- Bi$_2$ZnCrO$_6$ (P1): r2SCAN+U shear modulus μ 35.1 GPa, elastic modulus 92.1 GPa, Poisson coefficient 0.31, density 8.23 g cm⁻³, bulk modulus (K) 62.5 GPa, A^U 3.6
- Y2FeCuC (P4/mmm): DFT-r2SCAN colour parameter L* 74, a* (CIELAB colour) -2, CIE b* 2, C*$_{ab}$ 3
- CaYPS (R3m): DFT-r2SCAN electron effective mass 0.33 m₀
- SrIr2Zn (R-3m): DFT-r2SCAN interband imaginary permittivity ε″ at 0.5 eV 70, interband imaginary permittivity ε″ at 0.75 eV 66, interband imaginary permittivity ε″ at 1 eV 38, interband imaginary permittivity ε″ at 1.25 eV 17, interband imaginary permittivity ε″ at 1.5 eV 9.5, interband imaginary permittivity ε″ at 2 eV 9.9
- MnFe (Pmmn): DFT-r2SCAN Drude plasma energy ħΩ_p 3.70 eV, root-mean-square Fermi velocity 4.03 ×10⁵ m/s, λ × ρ$_0$ 15.0 ×10⁻¹⁶ Ω m², smallest principal plasma frequency 1.74 eV, maximum plasma frequency 4.79 eV, best-axis ρλ 8.43 ×10⁻¹⁶ Ω m²
- C$_7$H$_{13}$N$_3$O$_5$ (P2$_1$): r2SCAN+rVV10 formation energy -0.35 eV atom⁻¹
- Fe$_5$Ga$_3$Si$_2$ (Cmcm): DFT-r2SCAN cell volume per atom 13.2 Å3/atom
- AgAu$_5$Al$_2$ (Immm): DFT-r2SCAN (ρλ)_max (worst transport axis) 12.2 ×10⁻¹⁶ Ω m²